Computed values

OH-covered m-HfO$_{2}$($\bar{1}$11) (terminal hydroxyls: 2.3 nm⁻², bridging hydroxyls: 2.3 nm⁻²), MoOCl4 adsorbed, 1.31 nm² cell by r2SCAN+rVV10 (remark: includes a surface proton's move; the adsorbed molecule has a nearly broken bond) -> shortest distance from the molecule's Mo to the surface's O 1.83 Å, shortest distance from the molecule's Cl to the surface's Hf 2.56 Å, shortest distance from the molecule's Cl to the surface's H 2.17 Å, elongation of the molecule's most stretched Mo-Cl bond on adsorption 20 %, net Bader charge of the adsorbed molecule -0.43 e
Si$_{0.5}$Ge$_{0.5}$(100) surface with each dimer's Si bearing OH and its Ge bearing H, on alternate sides of the dimer row, MoO2Cl2 adsorbed on a full inhibitor layer of (dimethylamino)trimethylsilane (bound by SiMe3(NMe2) + H* → SiC3H9* + C2H7N; 3.3 per nm²), less one molecule per cell,, 1.22 nm² cell by r2SCAN+rVV10 (remark: one random arrangement of the alloy) -> shortest distance from the molecule's Mo to the surface's O 2.31 Å, height of the precursor's Mo above the undisturbed layer's top heavy atom -0.8 Å
amorphous MoO$_{3}$ with 4.1 OH/nm² (model of the native oxide on Mo), MoCl5 adsorbed on a full inhibitor layer of acetic acid (bound by AcOH + OH* → C2H3O2* + H2O; 4.1 per nm²), 1.46 nm² cell by r2SCAN+rVV10 (remark: a structure isn't fully relaxed; one patch of a glass that a learned potential made; the reference layer relaxed to a lower form) -> shortest distance from the molecule's Mo to the surface's O 2.06 Å, height of the precursor's Mo above the undisturbed layer's top heavy atom 0.9 Å, net Bader charge of the adsorbed molecule -0.06 e